Task: estimate the r2SCAN+D3(BJ)-ATM+SOC result for a (010)-oriented Ga2SSeTe surface (space group Cm) (film thickness 7.8 Å).
Answer: ionization energy 5.9 eV

Task: estimate the HISS result for a two-dimensional (2D) nanosheet of GeAsSe (space group C2/m) (5 layers thick).
Answer: ionization energy 5.5 eV

Q: What does HISS+SOC give for a (001) film of BiAlO3 (about 10 Å thick (on the ordered crystal's own axes), with La for the outermost Bi)?
A: The ionization energy is 6.8 eV.

Task: estimate the DFT (LDA) result for a (010)-oriented TlHfS2Cl surface (space group P21/m) (film thickness 12.8 Å).
Answer: ionization energy 5.8 eV

Q: What does MVS give for a (100)-oriented LiSrBi surface (space group P4/nmm) (film thickness 12.0 Å)?
A: The ionization energy is 3.7 eV.

Task: estimate the HSE06+D3 result for a two-dimensional (2D) nanosheet of ordered In0.5Ga0.5S0.25Se0.75 (space group Pm) (2 layers thick) (remark: doubtful).
Answer: ionization energy 6.3 eV

Task: estimate the DFT-HSE06 result for the (11-20) surface of In2Al3P4Sb (space group R3m) (8.2 Å film).
Answer: ionization energy 5.5 eV

Task: estimate the SCAN+rVV10 result for a (010)-oriented SrSbO2Cl surface (space group P21/m) (film thickness 8.3 Å).
Answer: ionization energy 5.7 eV

Task: estimate the rSCAN result for a sheet of WO2F2 (space group Cc) (1 layer).
Answer: ionization energy 9.3 eV

Q: What does DFT (LDA) give for a sheet of SbSeCl (space group P3m1) (4 layers) (remark: doubtful)?
A: The ionization energy is 4.6 eV.

Task: estimate the DFT-HSE06 result for a (11-20)-oriented BaSrNCl surface (space group R3m) (film thickness 3.9 Å).
Answer: ionization energy 2.9 eV

Q: What does r2SCAN+D3(BJ)-ATM give for a (010)-oriented ordered LiBr0.5I0.5 surface (space group Cm) (film thickness 8.6 Å)?
A: The ionization energy is 6.9 eV.

Task: estimate the HISS result for a two-dimensional (2D) nanosheet of ordered In0.5Ga0.5Se0.5Te0.5 (space group P3m1) (1-layer-thick film) (remark: doubtful).
Answer: ionization energy 6.0 eV

Task: estimate the DFT-HSE06 result for a (001)-oriented KAuS3 surface (space group C2/c) (film thickness 3.4 Å).
Answer: ionization energy 5.5 eV

Task: estimate the DFT-PBEsol result for a two-dimensional (2D) nanosheet of ZrSnS2Se2 (space group Pmn21) (1-layer-thick film).
Answer: ionization energy 6.3 eV

Q: What does DFT-PBEsol give for a neutral missing silicon atom in a sheet of AlPSiS (calculated in a cell of 48 atoms) (remark: doubtful)?
A: The ionization energy is 5.7 eV.

Task: estimate the DFT-HSE06 result for a (11-20)-oriented FrKCl2 surface (space group R-3m) (film thickness 7.0 Å).
Answer: ionization energy 6.2 eV

Q: What does mTASK give for a sheet of TeP2O6F2 (space group P-3) (2 layers)?
A: The ionization energy is 7.1 eV.

Task: estimate the TM result for a (100)-oriented Sn2Te5 surface (space group C2/m) (film thickness 11.7 Å).
Answer: ionization energy 4.7 eV

Q: What does WC give for a (11-20)-oriented ordered In0.5Ga0.5P surface (space group R-3m) (film thickness 9.9 Å)?
A: The ionization energy is 4.7 eV.

Q: What does BEEF-vdW give for the (100) surface of Ga3N2P (space group Imm2) (5.1 Å film)?
A: The ionization energy is 5.6 eV.

Q: What does DFT-r2SCAN give for the (110) surface of half-Heusler ZrIrAs (space group F-43m) (4.3 Å film)?
A: The ionization energy is 3.7 eV.

Q: What does HSEsol give for a two-dimensional (2D) nanosheet of SnSSe (space group P2/m) (1-layer-thick film)?
A: The ionization energy is 6.8 eV.

Task: estimate the DFT-PBEsol result for a two-dimensional (2D) nanosheet of Pd2Se3.
Answer: ionization energy 4.6 eV